Simulation summary

Q: What does DFT-LDA give for I (Fmmm, #69) (at 2 gigapascals)?
A: The electronic density of states near the Fermi level (within about 0.4 eV) is 0.576 states/eV per atom and the highest Gamma-point phonon wavenumber of the calculated cell is 184.5 cm^-1.

Task: estimate the DFT (PBEsol) result for PtFeNi₆ (Fm-3m, #225) (+1.5% equibiaxial strain in (001), other strain components zero).
Answer: ⟨dNN⟩ 2.529 Å, d_min(Ni–first shell) 2.529 Å and maximum first-shell bond length around nickel 2.548 Å

Task: estimate the HSE06 hybrid DFT result for WTi₂VO₈ (Pm, #6).
Answer: calculated energy band gap 0.0 eV

Task: estimate the WC result for CoIrGeSi (Pmm2).
Answer: electronic density of states near the Fermi level (within about 0.2 eV) 0.499 states/eV per atom, Fermi-surface average of vF 3.591 10⁵ m/s and max. atomic spin moment ms 0.578 μ_B